Calculations on Zn(Ga)-N(O) in beta-gallium(III) oxide (charge +2, spin 1, on the Ga site with 4 O at a mean 1.84 Å and the O site with 3 Ga at a mean 1.91 Å, about C1 symmetry) with DD-PBE0 on HSE06 geometries (remark: the ground state is unsure) yield a spin population summed over all Ga atoms of 0.05 electrons, a spin population summed over all N atoms of 1.33 electrons, a spin population summed over all O atoms of 0.58 electrons and a spin population summed over all Zn atoms of 0.04 electrons.
With HSE06, we obtain for V(In)-W(In) in IGZO [P2/m] (Ga/Zn row ordering, q = -1, S = 1/2, one In site coordinated by 6 O (mean 2.19 Å) and another by 6 O (mean 2.19 Å), approximate point group C1) (remark: sensitive to the k-mesh) a spin population summed over all Ga atoms of 0.01 electrons, a spin population summed over all In atoms of 0.04 electrons, a spin population summed over all O atoms of 0.18 electrons, a spin population summed over all W atoms of 0.77 electrons and a spin population summed over all Zn atoms of 0.00 electrons.
With HSE06, we obtain for Rh(i) in gallium(III) nitride (net charge +2, electron spin 1/2, roughly Cs local symmetry) a spin population summed over all Ga atoms of 0.04 electrons, a spin population summed over all N atoms of 0.29 electrons and a spin population summed over all Rh atoms of 0.67 electrons.
Calculations on N(O)-Ga(Hf) in HZO [Pc] (polar o-phase, (001) planes stacked Hf/Zr/Hf/Zr, q = +3, spin state S = 1/2, O site with a first shell of 1 Hf + 2 Zr at d_avg = 2.11 Å, local symmetry ~C1) with PBEsol on HSE06 geometries yield a spin population summed over all Ga atoms of 0.03 electrons, a spin population summed over all Hf atoms of 0.01 electrons, a spin population summed over all N atoms of 0.48 electrons, a spin population summed over all O atoms of 0.46 electrons and a spin population summed over all Zr atoms of 0.03 electrons.